When triclinic AsBr5ClMgRb (P1) is calculated with hybrid DFT (HSE06), the formation energy is -1.26 eV per atom.
We ran LAK on cubic In2Lu6O (Fm-3m) (remark: doubtful: it includes the strain energy of another functional's geometry) and found that its formation energy is -0.87 eV per atom.